monoclinic Ge₂Re (space group C2/m, #12), r2SCAN-relaxed structure, b < c < a
functional: GGA-PBEsol
product ρλ of resistivity and mean free path (constant mean free path, from the conductivity's mean over directions): 33.0 ×10⁻¹⁶ Ω m²

cubic AlMg₃Pt₂ (space group Fd3̄m, #227), crystal structure from r2SCAN
functional: r2SCAN + SOC
product ρλ of resistivity and mean free path (constant mean free path): 19.4 ×10⁻¹⁶ Ω m²

SrNi2As2 (space group I4/mmm), r2SCAN structure
functional: GGA-PBEsol
product ρλ of resistivity and mean free path (constant mean free path, along a): 9.70 ×10⁻¹⁶ Ω m²
product ρλ of resistivity and mean free path (constant mean free path, along c): 20.9 ×10⁻¹⁶ Ω m²
product ρλ of resistivity and mean free path (constant mean free path, from the conductivity's mean over directions): 11.8 ×10⁻¹⁶ Ω m²

tetragonal CoGa₅Lu (space group P4/mmm, #123), crystal structure from r2SCAN
functional: HSE
product ρλ of resistivity and mean free path (constant mean free path, along a): 13.7 ×10⁻¹⁶ Ω m²
product ρλ of resistivity and mean free path (constant mean free path, along c): 26.4 ×10⁻¹⁶ Ω m²
product ρλ of resistivity and mean free path (constant mean free path, from the conductivity's mean over directions): 16.3 ×10⁻¹⁶ Ω m²

hexagonal HgSnSr (space group P6₃mc, #186), crystal structure from r2SCAN
functional: GGA-PBEsol
product ρλ of resistivity and mean free path (constant mean free path, along a): 63.4 ×10⁻¹⁶ Ω m²
product ρλ of resistivity and mean free path (constant mean free path, along c): 95.8 ×10⁻¹⁶ Ω m²
product ρλ of resistivity and mean free path (constant mean free path, from the conductivity's mean over directions): 71.4 ×10⁻¹⁶ Ω m²

Fe3C-type Pd₃Si, structure optimized with r2SCAN, axes chosen so that b > a > c
functional: HSE
product ρλ of resistivity and mean free path (constant mean free path, along a): 31.4 ×10⁻¹⁶ Ω m²
product ρλ of resistivity and mean free path (constant mean free path, along b): 26.6 ×10⁻¹⁶ Ω m²
product ρλ of resistivity and mean free path (constant mean free path, along c): 35.0 ×10⁻¹⁶ Ω m²
product ρλ of resistivity and mean free path (constant mean free path, from the conductivity's mean over directions): 30.6 ×10⁻¹⁶ Ω m²

monoclinic B₂Ni₂Y (space group C2/c, #15), r2SCAN-relaxed structure, b < c < a
functional: LAK
product ρλ of resistivity and mean free path (constant mean free path, from the conductivity's mean over directions): 15.9 ×10⁻¹⁶ Ω m²

rutile-type iridium oxide, crystal structure from r2SCAN
functional: LAK
product ρλ of resistivity and mean free path (constant mean free path, along a): 10.6 ×10⁻¹⁶ Ω m²
product ρλ of resistivity and mean free path (constant mean free path, along c): 16.2 ×10⁻¹⁶ Ω m²
product ρλ of resistivity and mean free path (constant mean free path, from the conductivity's mean over directions): 12.0 ×10⁻¹⁶ Ω m²

cubic AsBaPt, crystal structure from r2SCAN
functional: GGA-PBEsol
remark: without dispersion, so weakly bound layers or chains may lie too far apart
product ρλ of resistivity and mean free path (constant mean free path): 66.9 ×10⁻¹⁶ Ω m²

WC-type zirconium monotelluride, crystal structure from r2SCAN
functional: HSE
remark: its Fermi surface is small, so slight doping could change this greatly
product ρλ of resistivity and mean free path (constant mean free path, along a): 187 ×10⁻¹⁶ Ω m²
product ρλ of resistivity and mean free path (constant mean free path, along c): 130 ×10⁻¹⁶ Ω m²
product ρλ of resistivity and mean free path (constant mean free path, from the conductivity's mean over directions): 163 ×10⁻¹⁶ Ω m²

trigonal Al₃Pt₂ (space group P3̄m1, #164)
functional: GGA-PBEsol
remark: not checked against measurements
product ρλ of resistivity and mean free path (constant mean free path, along a): 14.3 ×10⁻¹⁶ Ω m²
product ρλ of resistivity and mean free path (constant mean free path, along c): 27.5 ×10⁻¹⁶ Ω m²
product ρλ of resistivity and mean free path (constant mean free path, averaged over directions): 17.0 ×10⁻¹⁶ Ω m²

Ca2Pd2Ag (space group Immm), r2SCAN structure, axes a < b < c
functional: GGA-PBEsol
product ρλ of resistivity and mean free path (constant mean free path, along a): 15.2 ×10⁻¹⁶ Ω m²
product ρλ of resistivity and mean free path (constant mean free path, along b): 15.2 ×10⁻¹⁶ Ω m²
product ρλ of resistivity and mean free path (constant mean free path, along c): 21.8 ×10⁻¹⁶ Ω m²
product ρλ of resistivity and mean free path (constant mean free path, from the conductivity's mean over directions): 16.9 ×10⁻¹⁶ Ω m²